{"formula": "Ti2N2S", "sg": "Cmc21", "case": "uniaxially strained by -2% along [001]", "xc": "PBEsol+DMFT", "maximum long-time d-shell magnetic moment in the paramagnetic phase [μ_B]": 0.000, "highest instantaneous on-site magnetic moment of the d electrons [μ_B]": 1.340}
{"formula": "MoAu5", "sg": "P-62m", "case": "+1% biaxial strain in the (0001) plane", "xc": "PBEsol+DMFT", "maximum long-time d-shell magnetic moment in the paramagnetic phase [μ_B]": 1.166, "highest instantaneous on-site magnetic moment of the d electrons [μ_B]": 2.213, "effective mass enhancement": 1.951}
{"formula": "CoAgCu3", "sg": "R3m", "case": "-2% biaxial strain in the (0001) plane", "xc": "PBEsol+DMFT", "maximum long-time d-shell magnetic moment in the paramagnetic phase [μ_B]": 1.125, "highest instantaneous on-site magnetic moment of the d electrons [μ_B]": 1.713, "effective mass enhancement": 2.938}
{"formula": "Co5Ni", "sg": "Cmmm", "case": "+0.8% uniaxial strain along [100]", "xc": "PBEsol+DMFT", "maximum long-time d-shell magnetic moment in the paramagnetic phase [μ_B]": 0.949, "highest instantaneous on-site magnetic moment of the d electrons [μ_B]": 1.664, "effective mass enhancement": 2.484}
{"formula": "barium manganese gallium oxide Ba2MnGa2O6", "sg": "R-3m", "case": "at 5 GPa", "xc": "PBEsol+DMFT", "maximum long-time d-shell magnetic moment in the paramagnetic phase [μ_B]": 3.112, "highest instantaneous on-site magnetic moment of the d electrons [μ_B]": 3.305}
{"formula": "Sc-Mn-Sn compound ScMnSn", "sg": "Pnma", "xc": "PBEsol+DMFT", "maximum long-time d-shell magnetic moment in the paramagnetic phase [μ_B]": 3.195, "highest instantaneous on-site magnetic moment of the d electrons [μ_B]": 3.410}
{"formula": "Lu-Pd-Ni compound Lu3PdNi2", "sg": "P4/mmm", "case": "(100) in-plane biaxial strain of -2%", "xc": "PBEsol+DMFT", "maximum long-time d-shell magnetic moment in the paramagnetic phase [μ_B]": 0.068, "highest instantaneous on-site magnetic moment of the d electrons [μ_B]": 1.009, "effective mass enhancement": 1.130}
{"formula": "Co-Cu-In compound Co2CuIn2", "sg": "I4/mmm", "xc": "PBEsol+DMFT", "maximum long-time d-shell magnetic moment in the paramagnetic phase [μ_B]": 0.988, "highest instantaneous on-site magnetic moment of the d electrons [μ_B]": 1.612, "effective mass enhancement": 3.073}
{"formula": "Ta-Co compound TaCo", "sg": "Pmma", "case": "at the lattice parameters of TaIr", "xc": "PBEsol+DMFT", "maximum long-time d-shell magnetic moment in the paramagnetic phase [μ_B]": 0.365, "highest instantaneous on-site magnetic moment of the d electrons [μ_B]": 1.523, "effective mass enhancement": 1.439}
{"formula": "copper cobalt tin sulfide CuCoSnS4", "sg": "Imma", "xc": "PBEsol+DMFT", "maximum long-time d-shell magnetic moment in the paramagnetic phase [μ_B]": 0.035, "highest instantaneous on-site magnetic moment of the d electrons [μ_B]": 1.291}
{"formula": "gamma-Nb4N3", "sg": "I4/mmm", "xc": "PBEsol+DMFT", "maximum long-time d-shell magnetic moment in the paramagnetic phase [μ_B]": 0.079, "highest instantaneous on-site magnetic moment of the d electrons [μ_B]": 1.631, "effective mass enhancement": 1.101}
{"formula": "manganese rhenium boride MnReB8", "sg": "P2/m", "xc": "PBEsol+DMFT", "maximum long-time d-shell magnetic moment in the paramagnetic phase [μ_B]": 0.460, "highest instantaneous on-site magnetic moment of the d electrons [μ_B]": 1.818, "effective mass enhancement": 1.446}